Al$_{2}$O$_{3}$ (aluminum oxide) (R-3c), α-Al2O3 structure type, uniaxial deformation normal to the (0001) plane, no Poisson relaxation by r2SCAN → effective elastic modulus of the slowest sound wave at tensile strain ε = 12% 21.4 GPa